{"formula": "hexagonal scandium manganese phosphide (ScMnP)", "sg": "P-62m, #189", "xc": "r²SCAN", "largest atomic magnetic moment [μB]": 3.29, "saturation magnetic polarisation J_s [T]": 0.73, "magnitude of the spin polarisation P at the Fermi energy [%]": 64, "energy of the lowest non-ferromagnetic order relative to the ferromagnetic state [meV per magnetic atom]": 43}